Simulation summary

At the ωB97M-V without VV10//ωB97X-D3(BJ) level, gaseous Hf(OiPr) (name: isopropoxohafnium) shows a dipole moment of 1.26 D.
At the DFT (PBEsol) level, P21/c-phase ZrO$_2$ with 12.5% of the cation sites taken by Y and 6.25% of the anion sites taken by F (fully relaxed, single Zr$_{28}$Y$_4$O$_{60}$F$_4$ SQS) (remark: not checked against measurements) shows a shortest axis of the pseudocubic unit cell of 5.190 Å, an intermediate pseudo-cubic cell parameter of 5.223 Å and a longest pseudocubic axis of 5.344 Å.
According to r2SCAN + T-matrix and Boltzmann transport, an In$_{\mathrm{Ga}}$ center in alpha-gallia (neutral point defects, number density 1·10²⁰ cm⁻³) (remark: this method missed its lab check) has a ⟨τ$_{ph}$-def⁻¹⟩ at 1.5 THz (mass difference only) of 0.12 ns⁻¹, a ⟨τ$_{ph}$-def⁻¹⟩ at 2 THz (mass difference only) of 0.47 ns⁻¹, a ⟨τ$_{ph}$-def⁻¹⟩ at 3 THz (mass difference only) of 5.4 ns⁻¹, a ⟨τ$_{ph}$-def⁻¹⟩ at 4 THz (mass difference only) of 27 ns⁻¹, a ⟨τ$_{ph}$-def⁻¹⟩ at 6 THz (mass difference only) of 20 ns⁻¹ and a ⟨τ$_{ph}$-def⁻¹⟩ at 8 THz (mass difference only) of 21 ns⁻¹.
According to r2SCAN+rVV10, atomic S adsorbed on α-cristobalite SiO2(101) with 2.4 OSiMe3 and 2.4 OH per nm² (at an adsorbate coverage of 0.61 per square nanometre) (remark: distant slab atoms move, so it may depend on the cell's size; one of several forms of this termination; at best metastable, as a reacted form is lower in r2SCAN+rVV10) has a shortest S_ads–O_surf bond distance of 1.81 Å and a shortest H···S hydrogen-bond distance (surface O-H donor) of 2.16 Å.
At the TASK level, P on Si's site near the interface of SiO2 on Si(001) (3.7 Å on the silicon side of interface no. 1) (remark: one site in one model; shallow levels aren't counted) shows a Fermi-level-independent charge state within the band gap of Si of 1 e.
According to CCSD(T)//ωB97X-D3(BJ), dissociative electron capture by gaseous CHBr$_2$ to give CBr$_2$⁻ and atomic hydrogen (remark: not checked against measurements) has a thermochemical threshold E$_{th}$(0 K) of 1.75 eV.
According to DFT (LDA), Pca2_1 ZrO$_2$:(Al,Sc) with 3.12% Al and 3.12% Sc on the cation sublattice and 1.56% charge-compensating V_O on the O sublattice (0 GPa, one Zr$_{30}$AlScO$_{63}$ quasirandom supercell, spatially uniform +P to −P switching, cross-plane oxygen motion through Pbcm) (remark: not checked against measurements) has a polarization switching barrier of 116.5 meV per formula unit, a total energy change on polarization reversal with the dopant configuration frozen of 2.3 meV per formula unit and a P$_s$ = ΔP/2 along the c axis of 67.8 μC/cm².
At the PBE0-D4//rev-vdW-DF2 level, the sublimation 1/2 Zn2(C7H16NO)2(Et)2(s) → ZnC9H21NO(g) (C7H16NO has SMILES CN(C)CCC(C)(C)[O-]) (molecular crystal, SG P21/c, 2 f.u./primitive cell) (remark: the same calculation in rev-vdW-DF2 missed its lab check on differences between like compounds) shows a ΔE$_{sub}$ (static, no vibrations) of 142.2 kJ mol⁻¹ and a sublimation enthalpy ΔH$_{sub}$ at 298 K of 138.3 kJ mol⁻¹.
According to r2SCAN+rVV10, F adatom on free-standing monolayer GaS (remark: the same atoms are lower as another defect; not checked against measurements) has a binding energy of the free neutral atom to the sheet (positive if bound) of 2.41 eV.
At the transition-state theory on HSE06-D3(BJ)//r2SCAN+rVV10 level, butanethiol adsorbed on dimerized Ge(100)-(2×1) surface saturated with one H atom per dimer atom (cell footprint 1.28 nm²) (remark: not checked against measurements) shows a log10[k$_{des}$,mol (s⁻¹)] at 150 °C of 11.6 and a log10[k$_{des}$,mol (s⁻¹)] at 250 °C of 12.6.
According to transition-state theory on ωB97M-V//r2SCAN+rVV10, the reaction O-H* + HfCl4 → O-HfCl3* + HCl at a full inhibitor layer of bis(dimethylamino)dimethylsilane (bound by SiMe2(NMe2)2 + H* → SiC4H12N* + C2H7N; 1.7 per nm²), less one molecule per cell, on amorphous HfO$_2$ surface bearing 6.7 OH groups per nm² (at a gas pressure of 10 Pa, in a 1.19 nm² simulation cell) (remark: not checked against measurements; from a constrained structure, not a true saddle; one patch of a glass that a learned potential made; the true top may be higher; with estimated vibrations) has an activation energy for reaction out of the adsorbed state from the Arrhenius equation at 250 °C of 1.00 eV, a log10 of the forward rate constant from the adsorbed state (s⁻¹) at 250 °C of 3.5 and a log10 of the reactive uptake coefficient at 250 °C of 0.0.
At the DFT (r2SCAN) level, a Zn atom (bonded to 4 O; 3.59 Å from the defect) at an O vacancy holding one H (charge +1; as H on metal; the missing O was bonded to 3 In and 1 Zn; nearest metals In at 1.9 Å, Zn at 2.0 Å, In at 2.5 Å, In at 3.1 Å and Zn at 3.5 Å) in amorphous In-Ga-Zn oxide (In:Ga:Zn = 4:2:3) (remark: not checked against measurements; a learned potential made the glass; without the cell's charged background, about 0.2 eV higher per unit of positive charge; with the core hole its sign may differ) shows a Zn 1s binding energy shift in the initial-state approximation, relative to the Zn mean in the pristine film of 0.41 eV and an initial-state ΔBE(Zn 1s) vs. the same atom without the defect of 0.30 eV.
At the LAK on r2SCAN geometries level, an In atom (with a share of the trapped electrons; neighbours O at 2.15 and 2.28 Å; nearest metal In at 3.42 Å; 3.87 Å from the defect) at an O vacancy holding one H (charge -1; as H on metal; the missing O was bonded to 1 Ga and 2 Zn; nearest metals Ga at 1.8 Å, Zn at 2.3 Å, Zn at 2.7 Å, In at 3.1 Å and Ga at 3.8 Å) in amorphous InGaZnO4 of low density (4.75 g/cm³) (remark: such values missed their lab check, which had only other elements; a learned potential made the glass; metals trap two of the electrons, and in HSE06 such forms are almost never as stable as charge +1; the sign means little, as η is near 1) shows a ¹¹⁵In quadrupole coupling C_Q (eQV_zz/h) of 376 MHz and an electric field gradient asymmetry parameter of 0.91.
According to ωB97M-V/SMD//B3LYP-D4, water attack on the SiN_x model cluster Si(NH$_2$)$_2$(OH)-NHSiH$_3$ in the aqueous phase with rupture of the Si–N bond (3 additional explicit water molecules, pure water, associative mechanism) (remark: this method missed its lab check) has an E$_{el}$(INT3, adduct) − E$_{el}$(separated reactants) of -35.3 kJ mol⁻¹, an electronic energy change from the separated reactants to the fourth transition state (transfer of hydrogen) of -26.5 kJ mol⁻¹, a ΔE$_{elec}$ of adduct IM4 relative to the isolated reactants of -44.8 kJ mol⁻¹, an electronic energy of the 5th TS (Si-N bond breaks) minus the sum of the electronic energies of the isolated reactants of -38.7 kJ mol⁻¹ and a relative electronic energy of the product complex (separated reactants set to zero) of -97.2 kJ mol⁻¹.
According to r2SCAN+rVV10, the band of the Si-H stretch of SiH bonded to three Si (2 modes per cell) at the reacting site before the step BH3(g) + H* → BH2* + H2(g) (at a surface Si atom) on Si(001)-(2×1):H surface (cell covering 2.4 square nanometres) has a harmonic vibrational frequency (intensity-weighted average) of 2154 cm^-1, an anharmonic wavenumber ν̃_anh (Morse approximation) of 2073 cm^-1 and an ω$_{harm}$ (D in place of H) of 1549 cm^-1.
At the dielectric-dependent range-separated hybrid r2SCAN level, Cr on Mo's site in free-standing monolayer 2H-MoTe2 shows a stable charge state at midgap Fermi level of 0.00 e, an upper limit of the stable charge-state range of 1 e and a minimum stable defect charge q$_{min}$ of -1 e.
At the HSE06 on r2SCAN geometries level, an In atom (bonded to 5 O; to 6 O without the defect; 2.03 Å from the defect) at an O vacancy (charge 0; the missing O was bonded to 2 In and 1 Ga; nearest metals Ga at 1.7 Å, In at 1.9 Å, In at 2.0 Å, Ga at 3.7 Å and In at 3.7 Å) in amorphous oxide of In and Ga in the atomic ratio 1:1 (remark: such values missed their lab check, which had only other elements; a learned potential made the glass; the structure isn't a minimum in HSE06) shows a ¹¹⁵In quadrupole coupling C_Q (eQV_zz/h) of 69 MHz.
At the harmonic transition-state theory on optB88-vdW//rev-vdW-DF2 level, bond cleavage in MoO(OH)Cl* yielding Mo(OH)Cl* and O* on the Mo/N-terminated (001) facet of β-phase Mo$_2$N (remark: the same calculation in rev-vdW-DF2 missed its lab check on barriers) shows a log₁₀ of the forward rate constant k$_f$ (s⁻¹) at 200 °C of 0.3, a log₁₀ of the forward rate constant k$_f$ (s⁻¹) at 300 °C of 2.5, a log₁₀ of the forward rate constant k$_f$ (s⁻¹) at 400 °C of 4.0 and a log10 of the reverse reaction rate per site in s⁻¹ at unit coverages and 300 °C of 8.0.
At the CCSD(T)//PBE0-D3(BJ) level, the gas-phase reaction SiH3Br → SiH2 + HBr (remark: not checked against measurements; the saddle lies below the separated products) shows a H$_{TS}$ − H$_{reactants}$ at 298 K, single step of 294.4 kJ mol⁻¹.
At the r2SCAN+rVV10//rev-vdW-DF2 level, the splitting of adsorbed O$_2$ into 2 adsorbed oxygen atoms on the ruthenium (10$\bar{1}$5) surface carrying 5.9 C$_2$H$_5$ species per square nanometer (1.35 nm² of surface per periodic cell) (remark: the same calculation in rev-vdW-DF2 missed its lab check on clean surfaces' barriers; the layer has a lower arrangement that the search missed; the layer rearranges into a higher form than its reference, and a lower one may exist; the search may have missed a lower arrangement of the layer; any barrier to entering the layer is left out) shows an energy of the activated complex relative to the reactant in the gas phase of -1.98 eV.
At the a collision-limit estimate on ωB97M(2)//PBE0-D3(BJ) with Lindemann falloff level, the gas-phase reaction Rh(hfac)(CO)2 → Rh(CO)2 + hfac (hfac: hexafluoroacetylacetonate) (remark: not checked against measurements) shows a common logarithm of an upper bound to k in s⁻¹ at 300 °C, N$_2$ bath gas at 100 Pa of -19.4.
According to rev-vdW-DF2 with HSE06 band edges, an Al$_{\mathrm{i}}$ center in silicon carbodiimide nitride (Si$_2$CN$_4$) (space group #41) (each chemical potential set to the energy per atom of the pure element) (remark: a lower state may be missing; not checked against measurements) has a defect formation enthalpy with the Fermi energy at midgap of 1.76 eV and a most stable charge state with the Fermi level at midgap of 0.00 e.
According to RPBE, the coincidence interface of C54 TiSi2(001) with bcc Ta(110) (matched at 6:15 surface cells, rotated by 10.7°, Ta strained by 1.6% and 0.2%, with a the shortest axis and c the longest) (remark: the same calculation in r2SCAN missed its lab check; an idealized interface) has a thermodynamic work of adhesion of 3.39 J/m² and an interfacial work of separation, each face keeping its own interfacial atoms of 3.40 J/m².
At the r2SCAN-D4//ωB97X-D3(BJ) level, the gas-phase ion-pair formation e⁻ + ZrCl3(OPh) → ZrCl2(OPh)⁺ + Cl⁻ + e⁻ (remark: not checked against measurements) shows a thermochemical threshold E$_{th}$(0 K) of 8.48 eV.
According to r2SCAN+rVV10, defect-pyrochlore CaHfO3 (stress-free) (remark: not checked against measurements; the defect-pyrochlore cell is probably only metastable; the defect-pyrochlore cell is partly reconstructed; the defect-pyrochlore cell's phonons weren't tested) has a total energy referenced to the perovskite polymorph of 1177.6 meV per formula unit.
According to r2SCAN+rVV10, a tetragonal BaTiO$_3$(001) film (space group P4mm) between two short-circuited RuO$_2$-terminated SrRuO$_3$(001) electrodes (ferroelectric thickness 17 cation layers, BaO terminal planes, -1% strain along both in-plane axes, cubic perovskite SrRuO$_3$ contacts strained to match the film, ideally abrupt interfaces, one domain) (remark: not checked against measurements) has an out-of-plane lattice strain in the center of the film relative to bulk under the same in-plane strain of -1.2 % and a mean out-of-plane polar cation–anion displacement δ$_z$ in the bulk crystal of 0.17 Å.
At the r2SCAN+rVV10 level, a C atom (bonded to 3 F and C; one of 2 alike) of intact adsorbed hexafluoroacetylacetone (enol) on hydroxylated monoclinic ZrO2(-111), with 4.5 bridging OH per nm² (coverage 0.75 per nm²) (remark: at best metastable, as a reacted form is lower; a bond of the surface opens) shows an interatomic distance between bonded C and F atoms of 1.34 Å, a length of the C–C bond of 1.55 Å and a height relative to the topmost heavy atom of the surface before adsorption of 2.3 Å.
At the a collision-limit estimate on r2SCAN-D4//PBE0-D3(BJ) level, the gas-phase reaction AsCl2Br → AsCl2 + Br (remark: not checked against measurements) shows a log10 k$_∞$ (s⁻¹), upper bound, 200 °C of -11.6, a log10 k$_∞$ (s⁻¹), upper bound, 300 °C of -6.7 and a log10 k$_∞$ (s⁻¹), upper bound, 400 °C of -3.3.
At the ωB97M-V//ωB97X-D3(BJ) level, the gas-phase dissociative ionization e⁻ + SiCl2(NMe2) → SiCl(NMe2) + Cl⁺ + 2 e⁻ (remark: not checked against measurements) shows a thermochemical threshold E$_{th}$(0 K) of 15.56 eV.
According to hybrid DFT (HSE06), RbIn4 (space group I4/mmm) (r2SCAN structure) has a specific Sharvin conductance, (001) plane of 0.175 ×10¹⁵ S/m², a specific Sharvin conductance, (100) plane of 0.401 ×10¹⁵ S/m², a specific Sharvin conductance, (110) plane of 0.378 ×10¹⁵ S/m², a specific Sharvin conductance, (101) plane of 0.380 ×10¹⁵ S/m² and a specific Sharvin conductance, (111) plane of 0.367 ×10¹⁵ S/m².
According to r2SCAN with semicore states, an O atom (bonded to 1 Ga and 2 Zn at 1.84 to 2.03 Å) in amorphous oxide of Ga and Zn in the atomic ratio 1:1 (defect-free, melt-quenched sample 1) (remark: such values missed their lab check; a learned potential made the glass) has a ¹⁷O NMR quadrupolar coupling parameter C_Q of 3.69 MHz.
According to a collision-limit estimate on ωB97M-V//PBE0-D3(BJ), the gas-phase reaction AuMe(CO) → AuMe + CO (remark: not checked against measurements) has a log10 k$_∞$ (s⁻¹), upper bound, 200 °C of 2.7, a log10 k$_∞$ (s⁻¹), upper bound, 300 °C of 5.2 and a log10 k$_∞$ (s⁻¹), upper bound, 400 °C of 7.0.